Computed values

hydroxylated α-cristobalite SiO2(101) (4.9 OH/nm², single silanols), etch step (*O)2GeF2 + HF(g) + H2O(g) → (*O)GeF3 + *OH + H2O(g) (HF breaking the Ge-O back bond, with H2O as the proton's relay; once the site has reacted with 1 HF; Ge in place of the reacting Si atom), 1.63 nm² surface cell / transition-state theory on HSE06-D3(BJ)//r2SCAN+rVV10 (remark: r2SCAN+rVV10 missed its lab check on barriers; the products lie above the transition state; the saddle may be that of another motion) / log₁₀[k(25 °C)/s⁻¹] for reaction from the adsorbed complex: -4.3 / log₁₀[k(250 °C)/s⁻¹] for reaction from the adsorbed complex: 3.0 / log₁₀[k(600 °C)/s⁻¹] for reaction from the adsorbed complex: 7.0